{"formula": "monoclinic Al₅InP₂Sb₄", "sg": "Cm, No. 8", "case": "gallium replacing aluminum (Ga_Al) (site 2 of 5), dopant: Ga, 6.67%", "xc": "HSEsol", "calculated largest eigenvalue gap in the neighborhood of the Fermi level [eV]": 0.862, "calculated HOMO-LUMO gap [eV]": 0.862}